When In4 Rh2 Ru1 (I4/mmm) is calculated with r2SCAN, the electronic density of states at the Fermi level N(E_F) is 0.43 per eV per atom.
We ran r2SCAN+rVV10 on La8 O1 P3 S4 (R-3m) and found that its electronic density of states at the Fermi level N(E_F) is 0.37 per eV per atom.
We ran r2SCAN on Pr6Mg23C (Fm-3m) and found that its electronic density of states at the Fermi level N(E_F) is 0.65 per eV per atom.
When Bi1 O6 P2 (Cmcm) is calculated with r2SCAN, the electronic density of states at the Fermi level N(E_F) is 0.050 per eV per atom.
When Co13 La6 Tl1 (I4/mcm) is calculated with r2SCAN, the electronic density of states at the Fermi level N(E_F) is 0.68 per eV per atom.
We ran r2SCAN on Ru2 Sc2 Zr1 (Cmmm) and found that its electronic density of states at the Fermi level N(E_F) is 0.46 per eV per atom.
We ran r2SCAN on Au1 Bi8 Ni3 (R-3) and found that its electronic density of states at the Fermi level N(E_F) is 0.42 per eV per atom.
When Au5 Ca1 In1 (I-4m2) is calculated with r2SCAN, the electronic density of states at the Fermi level N(E_F) is 0.31 per eV per atom.
We ran r2SCAN on Ce1 Pd2 Sn2 (P21/m) and found that its electronic density of states at the Fermi level N(E_F) is 0.57 per eV per atom.
We ran r2SCAN on Ag1 Pd3 Pt2 (P4/mmm) and found that its electronic density of states at the Fermi level N(E_F) is 1.18 per eV per atom.
We ran r2SCAN on LaY2Pd4Ga2 (C2/m) and found that its electronic density of states at the Fermi level N(E_F) is 0.64 per eV per atom.
We ran r2SCAN on Rh3 Sr3 Zn1 (Cmcm) and found that its electronic density of states at the Fermi level N(E_F) is 0.44 per eV per atom.
We ran r2SCAN on Nb1 Ta2 (P-3m1) and found that its electronic density of states at the Fermi level N(E_F) is 1.19 per eV per atom.
We ran r2SCAN on Cr5CoIr6 (Immm) and found that its electronic density of states at the Fermi level N(E_F) is 0.77 per eV per atom.
We ran r2SCAN on Ga1 Mg6 Pd2 (Immm) and found that its electronic density of states at the Fermi level N(E_F) is 0.34 per eV per atom.
We ran r2SCAN on Ni1 Zn5 Zr6 (Immm) and found that its electronic density of states at the Fermi level N(E_F) is 0.30 per eV per atom.
When Mg2 Mn12 P7 (P-6) is calculated with r2SCAN, the electronic density of states at the Fermi level N(E_F) is 0.31 per eV per atom.
When Ca1 Ga5 Rh1 (P4/mmm) is calculated with r2SCAN, the electronic density of states at the Fermi level N(E_F) is 0.29 per eV per atom.
When Fe3 Sb12 Zn1 (R-3) is calculated with r2SCAN, the electronic density of states at the Fermi level N(E_F) is 0.36 per eV per atom.
When MnFe2Ru (F-43m) is calculated with r2SCAN, the electronic density of states at the Fermi level N(E_F) is 0.71 per eV per atom.
When Fe15 Pd1 (Pm-3m) is calculated with r2SCAN, the electronic density of states at the Fermi level N(E_F) is 0.66 per eV per atom.
We ran r2SCAN on Al8 Sc3 Y1 (R3m) and found that its electronic density of states at the Fermi level N(E_F) is 0.57 per eV per atom.
We ran r2SCAN on Mg4RhZn (I4/mcm) and found that its electronic density of states at the Fermi level N(E_F) is 0.42 per eV per atom.
When Al3 Au1 Ni1 Pt1 Zr3 (P-6) is calculated with r2SCAN, the electronic density of states at the Fermi level N(E_F) is 0.43 per eV per atom.
When IrCu7Zn4 (P-1) is calculated with r2SCAN, the electronic density of states at the Fermi level N(E_F) is 0.30 per eV per atom.
We ran r2SCAN on CoPd6Zn (P4/mmm) and found that its electronic density of states at the Fermi level N(E_F) is 0.97 per eV per atom.
We ran r2SCAN on BaAu2GaSn (P4/nmm) and found that its electronic density of states at the Fermi level N(E_F) is 0.54 per eV per atom.
When NiAs-type CrSb (P63/mmc) is calculated with r2SCAN, the electronic density of states at the Fermi level N(E_F) is 0.41 per eV per atom.
When ordered Mg2.5Zn0.5Sn2 (P4/mmm) is calculated with r2SCAN, the electronic density of states at the Fermi level N(E_F) is 0.41 per eV per atom.
We ran r2SCAN on Pt2 Si2 Tb1 (I4/mmm) and found that its electronic density of states at the Fermi level N(E_F) is 0.52 per eV per atom.
We ran r2SCAN on C15 ZrFe2 (Fd-3m) and found that its electronic density of states at the Fermi level N(E_F) is 0.60 per eV per atom.
When Ag3 Sr4 Zn1 (Pmm2) is calculated with r2SCAN, the electronic density of states at the Fermi level N(E_F) is 0.57 per eV per atom.